First-principles data

an added In atom in a-SiCN:H (H content 39 at.%) (total charge +1, sample mean over the set of cells) was studied in DFT (r2SCAN) (remark: not checked against measurements; the glass is a bond-switching model), where its migration barrier over 10 Å from the lowest-energy site equals 1.01 eV.
Within harmonic transition-state theory on optB88-vdW//rev-vdW-DF2, the dissociation step cyclo[C(CH2CH3)(SiI2)CHCHCHCH]_ads → CpEt_ads + SiI2_ads on the NiSi(111) slab with Ni and Si in its terminating layer (remark: the same calculation in rev-vdW-DF2 missed its lab check on barriers; the surface itself rearranges; a bond is so stretched that an adsorbate may be little more than its pieces) is found to have a log10 of the reverse rate coefficient in s⁻¹ per surface site at 300 °C, for unit coverages of the reacting species of 2.9.
SrSnO3 perovskite ((001) film, biaxial ε∥ = 0%, SG Pnma, pc axes a ≤ b) was studied in PBEsol on r2SCAN+rVV10 geometries (remark: not checked against measurements), where its mean O Born charge Z* parallel to a equals -2.27 e, its site-averaged b-axis Born effective charge of oxygen equals -2.26 e and its mean cc component of the Born effective charge tensor of O equals -2.28 e.
Within hybrid DFT (HSE06), an O vacancy (charge +1; the missing O was bonded to 3 In and 1 Ga; nearest metals In at 1.6 Å, Ga at 2.0 Å, In at 2.5 Å, In at 2.7 Å and Zn at 3.3 Å) in amorphous InGaZnO_x (In/Ga/Zn molar ratio 3/2/1) (remark: not checked against measurements; a learned potential made the glass; it may ionize in a larger cell) is found to have an energy relative to the average of the two neighboring charge states (positive if this form is never stable) of 0.53 eV.
Within B2GP-PLYP-D3(BJ)//ωB97X-D3(BJ), the gas-phase dissociative electron attachment e⁻ + RuMeF → RuMe + F⁻ (remark: not checked against measurements) is found to have a thermodynamic energy threshold E_thr at 0 K of 1.17 eV.
Pt in place of one Si atom 0.6 Å below the Si-terminated hexagonal MoSi2(10-11) surface was studied in RPBE on rescaled rev-vdW-DF2 geometries (remark: the same calculation in rev-vdW-DF2 missed its lab check on pure metals), where its substitution energy of Pt for Si relative to bulk Pt and bulk Si equals 0.15 eV and its energy of segregation from the corresponding site 4.5 Å deep to this site (negative if favorable) equals -1.11 eV.
A surface Hf atom (bonded to 6 O, and to N of the adsorbate; 3.2 Å below the adsorbate-free surface's top heavy atom) beside intact adsorbed NMe3 on a-HfO2 (6.7 OH/nm²) (adsorption density 0.84 nm⁻²) was studied in HSE06 ΔSCF on r2SCAN+rVV10 geometries (remark: its lab check passed, but had no case like this; one small patch, and a learned potential made the glass; less sure for a transition metal in a compound), where its ΔBE(Hf 4f7/2) vs. the substrate peak equals 0.27 eV.
A C atom (in C9H24HfN3; bonded to 3 H and N; one of 3 alike) of the adsorbed product of the step Ge-H* + Hf(NEtMe)4 → Ge-Hf(NEtMe)3* + HNEtMe on Ge(100)-(2×1) with two H atoms per dimer, one at each end (adsorption density 0.78 nm⁻²) was studied in r2SCAN on r2SCAN+rVV10 geometries (remark: the product may have lower forms), where its ground-state q_Bader(C) equals 0.40 e, its QTAIM charge of C in the presence of the core hole, including the hole's charge equals -0.76 e, its increase in the adsorbate's Bader electron population with the core hole (an overestimate of the charge transfer) equals 0.14 and its initial-state C 1s CLS range over like atoms (max − min) equals 0.14 eV.
CH2CO adsorbed on Ir(111) precovered with 7.8 CO per nm² (1.03 nm² cell) was studied in RPBE//rev-vdW-DF2 (remark: the same calculation in rev-vdW-DF2 missed its lab check on clean surfaces; the layer rearranges into a higher form than its reference, and a lower one may exist), where its energy of adsorption (negative = exothermic) equals 0.20 eV and its ΔΔE_ads vs. clean surface (positive = weaker binding) equals 1.07 eV.
The reaction benzotriazole → C6H4N3* + H* (by C-H scission) on bare Cu(111) slab (0.88 nm² supercell) was studied in r2SCAN+rVV10 (remark: this method missed its lab check on barriers), where its barrier height measured from the adsorbed state equals 1.14 eV and its ΔETS (vs. separated reactants) equals 0.03 eV.
The band of the antisymmetric Si-C stretch of CH3 bonded to Si (mixed with the rock of CH3 bonded to Si; skeletal bend at Si bonded to two C, N and O; one mode per cell) at the reacting site after the step O-H* + SiMe2(NMe2)2 → O-SiMe2(NMe2)* + HNMe2 on α-cristobalite SiO2(101) slab bearing 4.9 single silanols (≡Si-OH) per square nanometer of surface (cell area 1.6 nm²) was studied in r2SCAN+rVV10 (remark: not checked against measurements; the product may have lower forms), where its absolute IR intensity A per cell (E-field perpendicular to the surface) equals 8.8 km/mol.
gaseous Te(OH)2 (name: dihydroxotellurium) was studied in ωB97M-V//ωB97X-D3(BJ), where its cation relaxation energy (E_relaxed − E_neutral geometry) equals -0.23 eV.